GaNiHf (P-62m, hexagonal), +2% [0001] uniaxial strain / DFT (PBEsol) (remark: doubtful: the k-mesh, or the interpolation on it, may be too coarse) / energy relative to the unstrained cell 2.437 meV/atom / uniaxial stress, positive in tension 1.907 GPa
Zn3Pt5 (Cmmm, orthorhombic), ε = +2% along [001], all other strain components zero / MACE-MPA-0 (machine-learned potential) / energy relative to the unstrained cell 4.495 meV/atom / uniaxial stress, positive in tension 4.755 GPa
C5H13N3O3 (P-1, triclinic), +2% (001) biaxial strain, out-of-plane dimension fixed / rVV10 / energy relative to the unstrained cell 1.056 meV/atom / mean in-plane stress, positive in tension 0.878 GPa
CeNF (R-3m), +5.4% shear strain between [1-100] and [0001] / MACE-MPA-0 (machine-learned potential) / energy relative to the unstrained cell 9.105 meV/atom / shear stress 3.737 GPa
TaP (I41md, tetragonal), +2% [001] uniaxial strain / PET-OMAD-S+D3(BJ) (machine-learned potential) / energy relative to the unstrained cell 3.703 meV/atom / uniaxial stress, positive in tension 3.930 GPa
Pt3Co3MoTi (P-4m2, tetragonal), -1.5% (001) biaxial strain / EAM (force field) / energy relative to the unstrained cell 3.341 meV/atom / mean in-plane stress, positive in tension -2.644 GPa
SnAu2Sb2 (R-3m, rhombohedral), -1.5% (0001) biaxial strain / DFT (r2SCAN) (remark: doubtful) / energy relative to the unstrained cell 2.241 meV/atom
Co6SiGe3 (Cm, monoclinic), -1.2% [001] uniaxial strain / PET-OMAD-S (machine-learned potential) / energy relative to the unstrained cell 1.328 meV/atom / uniaxial stress, positive in tension -2.973 GPa
Bi2HgAgSr2 (P3m1, trigonal), +1.5% (0001) biaxial strain / MACE-MPA-0 (machine-learned potential) / energy relative to the unstrained cell 1.753 meV/atom / mean in-plane stress, positive in tension 0.566 GPa
AlGaTl3Sb5 (Imm2, orthorhombic), +1.6% (010) biaxial strain / PET-OMat-S (machine-learned potential) / energy relative to the unstrained cell 3.673 meV/atom / mean in-plane stress, positive in tension 1.035 GPa
C2N2 (Pbca), -1% biaxial strain in the (001) plane / rev-vdW-DF2 / energy relative to the unstrained cell 0.358 meV/atom / mean in-plane stress, positive in tension -0.134 GPa
Sn2Al2AgLiSe8 (Imm2, orthorhombic), ε = +1.5% along [001], all other strain components zero / r²SCAN+rVV10 / energy relative to the unstrained cell 1.235 meV/atom / uniaxial stress, positive in tension 1.149 GPa